Computed values

When the BaCaZn (110) surface (space group No. 123) (8.2-Å-thick slab) is calculated with DFT (LDA) (remark: doubtful), the density of states within about 0.2 eV of the Fermi level is 0.929 states/eV per atom. We ran HISS on a thin (100)-oriented layer of IrCu (slab thickness ca. 11 Å, Miller indices {111} in the underlying cubic lattice, Al substitution at the outermost Cu positions) and found that its density of states within about 0.2 eV of the Fermi level is 0.476 states/eV per atom. When the InAuSb2 (11-20) surface (space group No. 156) (4.3-Å-thick slab) is calculated with DFT-PBEsol, the density of states within about 0.2 eV of the Fermi level is 0.765 states/eV per atom. We ran DFT-PBEsol on the Sr2RhGa (11-20) surface (space group No. 160) (6.4-Å-thick slab) and found that its density of states within about 0.2 eV of the Fermi level is 0.794 states/eV per atom. We ran optB86b-vdW on the HfZrBi (110) surface (space group No. 107) (10.6-Å-thick slab) and found that its density of states within about 0.2 eV of the Fermi level is 1.195 states/eV per atom. When TiCoAgAl (space group No. 99) is calculated with HSE12s, the density of states within about 0.2 eV of the Fermi level is 0.625 states/eV per atom and the mean Fermi velocity is 3.428 10⁵ m/s. We ran DFT (LDA) on the Pt8Ag (10-10) surface (space group No. 162) (8.3-Å-thick slab) and found that its density of states within about 0.2 eV of the Fermi level is 1.776 states/eV per atom. When Co2PdNi (space group No. 187) is calculated with hybrid DFT (HSE06), the density of states within about 0.2 eV of the Fermi level is 0.625 states/eV per atom, the spin polarisation near the Fermi level is -64.36 % and the largest spin moment on one atom is 2.131 μB. When the SrAuIn (010) surface (space group No. 62) (9.5-Å-thick slab) is calculated with DFT (LDA), the density of states within about 0.2 eV of the Fermi level is 0.477 states/eV per atom. When the RuRh2Pt (110) surface (space group No. 99) (3.8-Å-thick slab) is calculated with DFT (LDA), the density of states within about 0.2 eV of the Fermi level is 1.918 states/eV per atom. We ran DFT (r2SCAN) on the SrScAs (100) surface (space group No. 129) (10.6-Å-thick slab) and found that its density of states within about 0.2 eV of the Fermi level is 0.756 states/eV per atom. When the Ti3Zn2Ga (110) surface (space group No. 123) (4.0-Å-thick slab) is calculated with r2SCAN+D3(BJ)+SOC, the density of states within about 0.2 eV of the Fermi level is 1.630 states/eV per atom.